Simulation summary

[PET-MAD-S 1.6 (machine-learned potential)] AgAu3Cu2Sn2 (Pm), neutral missing Cu atom (v_Cu) (next to 1 Ag, 3 Au, 2 Cu and 4 Sn), 32-atom cell, from the pure elements: defect formation enthalpy ΔHf = 0.18 eV
[HSE06] Ca2Pt3ZnSi4 (P-4m2), neutral Si self-interstitial (Si_i), 40-atom cell, from the pure elements (remark: doubtful: it includes the strain energy of another functional's geometry): defect formation enthalpy ΔHf = 2.47 eV
[r2SCAN] Al8P6AsSb (Amm2), neutral As-on-P antisite defect (As_P) (site 3 of 3), 32-atom cell, from the pure elements: defect formation enthalpy ΔHf = 0.19 eV
[r2SCAN] Sc8Bi3AsTe4 (R-3m), neutral Bi-on-Te antisite defect (Bi_Te) (site 1 of 2), 32-atom cell, from the pure elements: defect formation enthalpy ΔHf = 1.05 eV